With PBE0-D3(BJ)//ωB97X-D3(BJ), we obtain for the gas-phase dissociative electron attachment e⁻ + BuPO3H2 → CH2CH2P(O)(OH)2 + C2H5⁻ (parent molecule: butylphosphonic acid) (remark: not checked against measurements) a thermochemical threshold energy at 0 K of 3.99 eV.
Calculations on the gas-phase dissociative electron attachment e⁻ + BuPO3H2 → CH3CHCH2CH2P(O)(OH)2⁻ (rearranged) + H (parent molecule: butylphosphonic acid) with r2SCAN-D4//ωB97X-D3(BJ) (remark: not checked against measurements) yield a thermochemical threshold energy at 0 K of 0.78 eV.
Calculations on the gas-phase dissociative electron attachment e⁻ + TaCl4(NSi2H6) → TaCl3(NSi2H6) + Cl⁻ with PBE0-D3(BJ)//ωB97X-D3(BJ) (remark: not checked against measurements) yield a thermochemical threshold energy at 0 K of 0.34 eV.
Calculations on dissociative ionization of gaseous GeF$_{2}$(NH$_{2}$)$_{2}$ by electron impact to give GeF$_{2}$(NH$_{2}$) + NH$_{2}$⁺ + 2 e⁻ with PBE0-D3(BJ)//ωB97X-D3(BJ) (remark: not checked against measurements) yield a thermochemical threshold energy at 0 K of 14.76 eV.
Calculations on the gas-phase dissociative electron attachment e⁻ + IrF(CO)2 → IrF(CO)⁻ + CO with CCSD(T)//ωB97X-D3(BJ) (remark: not checked against measurements) yield a thermochemical threshold energy at 0 K of -0.64 eV.
Calculations on the gas-phase DI channel e⁻ + C$_{2}$F$_{5}$I → 2e⁻ + CF$_{2}$ICF$_{2}$⁺ + F (parent molecule: pentafluoroiodoethane) with CCSD(T)//ωB97X-D3(BJ) yield a thermochemical threshold energy at 0 K of 13.80 eV.
With CCSD(T)//ωB97X-D3(BJ), we obtain for the Sb(CF$_{3}$)Cl + Cl⁺ + 2e⁻ channel in the electron ionization of gas-phase Sb(CF$_{3}$)Cl$_{2}$ (remark: not checked against measurements) a thermochemical threshold energy at 0 K of 16.23 eV.
With r2SCAN-D4//ωB97X-D3(BJ), we obtain for the gas-phase dissociative electron attachment e⁻ + CoCl2(AsH3) → CoCl(AsH3) + Cl⁻ (remark: not checked against measurements) a thermochemical threshold energy at 0 K of -0.01 eV.
With PBE0-D3(BJ)//ωB97X-D3(BJ), we obtain for the gas-phase ion-pair formation e⁻ + MoCl5(NMe3) → MoCl4(NMe3)⁺ + Cl⁻ + e⁻ (remark: not checked against measurements) a thermochemical threshold energy at 0 K of 6.17 eV.
Calculations on the gas-phase dissociative ionization e⁻ + SnMeF3 → SnMeF2 + F⁺ + 2 e⁻ with B2GP-PLYP-D3(BJ)//ωB97X-D3(BJ) (remark: not checked against measurements) yield a thermochemical threshold energy at 0 K of 22.20 eV.
Calculations on ion-pair production in the gas phase (e + CrOF$_{2}$ → CrF$_{2}$⁺ + O⁻ + e) with r2SCAN-D4//ωB97X-D3(BJ) (remark: not checked against measurements) yield a thermochemical threshold energy at 0 K of 13.55 eV.
Calculations on ion-pair production in the gas phase (e + AsOCl$_{2}$ → AsOCl⁺ + Cl⁻ + e) with ωB97M-V//ωB97X-D3(BJ) (remark: not checked against measurements) yield a thermochemical threshold energy at 0 K of 8.33 eV.